Computed values

compound, symmetry, case, theory, remark, result
TlGaTe2, "I4/mcm, No. 140", -, PBEsol, -, shear modulus (VRH average) 16.55 GPa; VRH-averaged elastic modulus E 41.72 GPa; elastic stiffness coefficient c11 43.02 GPa; elastic stiffness coefficient c12 19.43 GPa; elastic stiffness coefficient c13 17.84 GPa; elastic stiffness coefficient c33 70.18 GPa
SiGe5N8, Pm, "neutral N vacancy (site 1 of 8), 28-atom cell", r2SCAN, -, net magnetic moment of the simulation cell (spin only) 1 μB; maximum site-projected spin moment 0.197 μB
t-ZrO2, -, "Y(Zr) defect, 1 in 8", WC, doubtful: it includes the strain energy of another functional's geometry, substitutional energy 2.17 eV
ordered MoS0.5SeTe0.5, "P3m1, No. 156", "Sb(Mo) defect (next to 3 S and 3 Te), 12.5% Sb", r2SCAN, -, theoretical widest gap in the density of states around E_F 0.357 eV; theoretical E_gap (HOMO-LUMO) 0.000 eV
AlGa2As3, "Cm, No. 8", -, GFN1-xTB (tight binding), -, mean atomic volume 23.2 Å³ per atom
zinc-blende AlP, F-43m, "(110) surface, 3.9 Å film", PBE, -, ionization energy 6.06 eV
calcite-type AlBO3, -, "Zn(Al) defect, 1 in 8", r2SCAN, -, cell length a 4.489 Å; lattice parameter c 13.89 Å; mean dopant-site bond length (CN = 6) 2.052 Å; lattice volume change on a per-atom basis 2.092 %
ordered Mg0.5Cd0.5Se (110), "Pmn2_1, No. 31", 7.6 Å film, HSE06@PBE, -, ionization energy 6.13 eV
Cu2ZnO4, "Fddd, No. 70", "In(Zn) defect, 1 in 4", PBEsol, -, theoretical widest gap in the density of states around E_F 0.278 eV; theoretical E_gap (HOMO-LUMO) 0.000 eV
SrLaGaO4, I4mm, "(100) surface, 7.7 Å film", LAK, doubtful: it includes the strain energy of another functional's geometry, γ_surf 1.15 J m-2
BiSbSTe2, C2/m, -, PBEsol, doubtful: it includes the strain energy of another functional's geometry, formation enthalpy -0.16 eV atom⁻¹
Ni2Pt2GeSi3, Pm, -, SevenNet-0 (machine-learned potential), -, mean atomic volume 14.1 Å³ per atom
InAl4, I4/mmm, "(110) surface, 4.2 Å film", PBEsol, -, work function Φ 4.35 eV
MgAlB4 (100), "Immm, No. 71", 4.6 Å film, r2SCAN, -, γ_surf 2.75 J m-2
PdNiSi2, Pmn21, "neutral Si vacancy (site 2 of 2), 32-atom cell, from the pure elements", r2SCAN, doubtful: it includes the strain energy of another functional's geometry, E_f 1.25 eV
spinel Y2ZnS4, -, -, PBEsol, -, formation enthalpy -1.72 eV atom⁻¹